Computed values

## germanium (space group Fd-3m) substitutionally doped with gallium to 2.0×10²⁰ atoms/cm³ (0.463 atomic percent), periodic charge-neutral doping, pristine r2SCAN lattice constants, SOC not included, using the L-valley conduction band edge
LAK on r2SCAN geometries results
remark: not checked against measurements
band velocity relative to the undoped band's (corrected for the array's band folding, at the Fermi surface): 1
spectral weight kept by the unfolded band (at the Fermi surface): 97 %
share of the band on Ga (at the Fermi surface): 1.1 %
share of the band on the replaced atom before doping (at the Fermi surface): 0.5 %

## Rh(CH2CHCH2)3/H2 thermal ALD process for Rh on Rh(111), doses: 10 Pa for 2 s then 100 Pa for 10 s, with 5 s purges
a mean-field microkinetic model on optB88-vdW//rev-vdW-DF2 (worse than guessing on published processes) results
remark: this model missed its lab check; the model has no sink for the precursor's carbon, so any that stays limits growth; the window has gaps
lowest temperature of the ALD window (scanned from 50 to 400 °C): 50 °C

## the gas-phase reaction TiCp(OMe)3 + NH3 → TiCp(NH2)(OMe)2 + MeOH
PBE0-D3(BJ) results
magnitude of the transition state's imaginary frequency: 804 cm-1
N-H distance in the transition state (breaking bond): 1.332 Å
Ti-O distance in the transition state (breaking bond): 2.185 Å
O-H distance in the transition state (forming bond): 1.144 Å
Ti-N distance in the transition state (forming bond): 2.136 Å

## V2B3 in Cmcm
PBEsol results
remark: not checked against measurements
electron-phonon coupling constant λ: 0.268
transport electron-phonon coupling constant λ_tr (along a): 0.275
transport electron-phonon coupling constant λ_tr (along b): 0.279
transport electron-phonon coupling constant λ_tr (along c): 0.282
logarithmic average phonon energy ω_log: 42.9 meV

## gaseous Mo(NCMe)⁺, sextet, rearranged, cation of: (acetonitrile)molybdenum
ωB97X-D3(BJ) results
Mo-N distance: 2.129 Å

## interstitial H in amorphous Ga-Zn-O with an Ga/Zn atomic ratio of 1/1
DD-PBE0 results
remark: a learned potential made the glass; not checked against measurements; in r2SCAN it would probably ionise first at some sites
standard deviation over sites of the lowest single-hop barrier (charge -1, H moves among the metals): 0.44 eV

## polar orthorhombic (Pca21) HfO2 with Ce on 25% of the cation sites, stress-free, one quasi-random Hf24Ce8O64 cell, uniform polarization reversal through the tetragonal structure
PBEsol results
remark: not checked against measurements; the tetragonal structure is distorted
switching barrier: 20.2 meV per formula unit
energy of the reversed state relative to the start, with the dopants left in place: -3.3 meV per formula unit
spontaneous polarization (half the charge switched along c): 40.6 μC/cm²

## Ge(100)-p(2×2) + 3.1 HF/nm², adsorbed on the bare buckled-dimer surface, 1.28 nm^2 surface supercell
HSE06//r2SCAN+rVV10 results
remark: r2SCAN+rVV10 missed its lab check on level shifts
highest occupied level of the slab (relative to vacuum): -6.30 eV
lowest unoccupied level of the slab (relative to vacuum): -4.53 eV

## reaction GeH2I(g) + e⁻ → GeHI⁻(g) + H(g)
PBE0-D3(BJ)//ωB97X-D3(BJ) results
remark: not checked against measurements
thermochemical threshold energy at 0 K: 0.36 eV

## aqueous acidic Si–N hydrolysis in a silicon nitride cluster model (ring Si(OH)2NH(SiH2NH), site Si(OH)2-NH, acid H3O⁺), 3 added explicit waters, c(etchant) = 1 mol/L, along the associative path
ωB97M-V/SMD//B3LYP-D4 results
remark: this method missed its lab check
electronic energy of the reactant complex relative to the separated reactants: -71.5 kJ/mol
electronic energy of the first transition state relative to the separated reactants (Si-O forms): -58.1 kJ/mol
electronic energy of the first intermediate relative to the separated reactants (adduct): -104.1 kJ/mol
electronic energy of the second intermediate relative to the separated reactants (adduct): -110.7 kJ/mol
electronic energy of the second transition state relative to the separated reactants (Si-N breaks and H transfer): -101.9 kJ/mol
electronic energy of the product complex relative to the separated reactants: -190.7 kJ/mol

## P42/nmc-phase ZrO2 with 12.5% La and 6.25% Ti cation substitution, compensated by vacancies on 3.12% of the O sites, stress-free, Zr26La4Ti2O62 SQS supercell, one configuration
r2SCAN+rVV10 results
remark: the tetragonal cell is distorted, and is tetragonal only on average
density: 6.012 g/cm³
effective polar phonon frequency: 242 cm-1

## O vacancy plus added SH near the interface between amorphous Al2O3 and the amorphous InGaZnO4 beneath it, 0.2 Å from interface 1 on the amorphous InGaZnO4 side
HSE06 results
remark: one site in one model; the passivant doesn't stay bonded at the defect; not checked against measurements
binding energy (positive if bound) relative to a free SH radical (charge +1 before and after): 3.06 eV